First-principles data

formula, system, theory, remark, thermodynamically stable charge state for EF at the Al0.25Ga0.75N valence band maximum [e], charge state with the lowest formation energy for EF at the CBM of Al0.25Ga0.75N [e]
"near-interface Ga vacancy, Si3N4 on the polar faces of Al0.25Ga0.75N", "3.9 Å into the Al0.25Ga0.75N from interface 2, the N face, (000-1), of Al0.25Ga0.75N against Si3N4, at a site bonded to 4 N", HSE06, one site in one model; shallow levels aren't counted; a nearby site is lower; a lower state of another sort isn't counted; the defect moves or rebonds away from this site, 4, -3
Ga substituting for Si near the SiO2/Al0.25Ga0.75N interfaces on both polar faces, "2.0 Å into the amorphous SiO2 from interface 2, the N face, (000-1), of Al0.25Ga0.75N against SiO2, at a site bonded to 1 N + 3 O", r2SCAN, one site in one model; shallow levels aren't counted, 0.00, -1